Mg3Zn3S5Se (space group P3m1) / GGA-PBEsol / theoretical width of the largest electronic gap close to EF 1.813 eV / theoretical energy of the lowest unoccupied state relative to the highest occupied state 1.813 eV
Ba2O6SnTi (space group Fm-3m, cubic), Bi_Sn, 1 in 4 / vdW-DF / theoretical width of the largest electronic gap close to EF 0.781 eV / theoretical energy of the lowest unoccupied state relative to the highest occupied state 0.000 eV
As2BiMg6Sb (space group C2, monoclinic), V_As[0] (site 1 of 2), 30-atom cell / r²SCAN / theoretical width of the largest electronic gap close to EF 0.205 eV / theoretical energy of the lowest unoccupied state relative to the highest occupied state 0.000 eV
AlAs2Ga3P2 (space group P3m1, trigonal) / HSE / theoretical width of the largest electronic gap close to EF 1.887 eV / theoretical energy of the lowest unoccupied state relative to the highest occupied state 1.887 eV
kyanite (Al2O5Si) / LDA / theoretical width of the largest electronic gap close to EF 5.682 eV / theoretical energy of the lowest unoccupied state relative to the highest occupied state 5.682 eV [experiment: band gap 9.4 eV (kyanite, 300 K, normal-incidence specular reflectance)]
O8TiZr3 (space group I-42m, tetragonal), Nb_Zr (4-fold site), 1 in 12 / HSE / theoretical width of the largest electronic gap close to EF 3.275 eV / theoretical energy of the lowest unoccupied state relative to the highest occupied state 1.405 eV / total spin moment per cell 1 μ_B / highest spin moment of any atom 0.446 μ_B
mercury selenide (space group P3221, trigonal) / GGA-PBEsol / theoretical width of the largest electronic gap close to EF 1.167 eV / theoretical energy of the lowest unoccupied state relative to the highest occupied state 1.167 eV [experiment: HgSe (F-43m): band gap 0.0 eV (zero-gap material)]
Li3Sb (space group P63/mmc), Mg substituting for Li (9-fold site), 4.17% Mg / PBE+D3(BJ) / theoretical width of the largest electronic gap close to EF 0.252 eV / theoretical energy of the lowest unoccupied state relative to the highest occupied state 0.000 eV [experiment: undoped Li3Sb (α, Na3As type, P63/mmc): band gap 1.0 eV (thermal gap, approximate)]
Al2GaN4Sc (space group Pm, monoclinic), under +3% of biaxial strain in the (010) plane ({11-20} on the underlying hexagonal axes) / PBE0 / theoretical width of the largest electronic gap close to EF 4.751 eV / theoretical energy of the lowest unoccupied state relative to the highest occupied state 4.751 eV
cubic perovskite strontium metasilicate / GGA-PBEsol / theoretical width of the largest electronic gap close to EF 2.984 eV / theoretical energy of the lowest unoccupied state relative to the highest occupied state 2.984 eV
MgO2Zn (space group R-3m, rhombohedral) / HSE06+D3(BJ) / theoretical width of the largest electronic gap close to EF 4.694 eV / theoretical energy of the lowest unoccupied state relative to the highest occupied state 4.694 eV [experiment: Mg0.5Zn0.5O (alloy): band gap 4.5 eV (film)]
Cd3S5SeZn3 (space group P3m1, trigonal) / HSE06@PBE / theoretical width of the largest electronic gap close to EF 2.224 eV / theoretical energy of the lowest unoccupied state relative to the highest occupied state 2.224 eV